Simulation summary

With HSE06, we obtain for Sc on Ga's site next to interstitial N in wurtzite GaN (P63mc) (charge 0, spin 1/2, about C1 symmetry, nucleus: Ga with 4 N at 1.93 to 1.96 Å, 4.48 Å from the atom with the most spin) a ⁶⁹Ga quadrupolar coupling constant CQ of 5.33 MHz, a η_EFG of 0.79, a spin density integrated over the atom's Voronoi cell of 0.002 electrons, a s contribution to the site's PAW-sphere spin magnetisation of 0.001 electrons and a net p-electron spin within the atom's projector augmented-wave sphere of 0.002 electrons.
Calculations on Ag substituting for Ga in monoclinic Ga₂O₃ (charge -1, spin 1/2, on the Ga site with 6 O at a mean 2.00 Å, about C1 symmetry, nucleus: Ga with 4 O at 1.81 to 1.87 Å, 3.29 Å from the atom with the most spin) with r2SCAN on HSE06 geometries yield a ⁶⁹Ga quadrupolar coupling constant CQ of -17.9 MHz and a spin density integrated over the atom's Voronoi cell of 0.001 electrons.